Calculated properties

compound, case, functional, remark, Rh-H bond distance [Å], shortest Rh–Rh bond length [Å], longest Rh–Rh bond [Å], Rh–Cl bond length to the adsorbate [Å]
bare Rh(111), "surface Rh atom (bonded to H and 9 Rh, and to Cl of the adsorbate; 0.1 Å above the adsorbate-free surface's top heavy atom) beside the adsorbed product of the step SiH2Cl* → SiH2* + Cl* (earlier: SiH2Cl2 dissociates at its bond to Cl), coverage 1.01 per nm²", r2SCAN+rVV10, the product may have lower forms, 1.94, 2.65, 2.75, 2.49